Calculated properties

According to r²SCAN+U, SrV₇O₁₂ in #12 has a net magnetic moment of 0.65 μB per atom. According to r2SCAN meta-GGA, stannite-type Cu₂ZnGeS₄ has a strongest infrared line of 356 cm-1, a strongest infrared line's intensity of 509 km/mol, a total infrared intensity of 1676 km/mol and a highest polar longitudinal frequency of 386 cm-1.